Crystal, Case, Theory, Remark, Adsorbate-induced vacuum level shift relative to the adsorbate-free surface [eV]
"dried amorphous SiO2 surface with strained, exposed Si and a free OH density of 1.4 nm⁻²", "reacted Si2Cl6 (split into Cl5Si2 (on O) and Cl (on Si)), coverage 0.69 × 10¹⁴ cm⁻²", r2SCAN on r2SCAN+rVV10 geometries, "one small patch, and a learned potential made the glass; the surface is metastable, as it has a lower form; other products may be lower", 0.07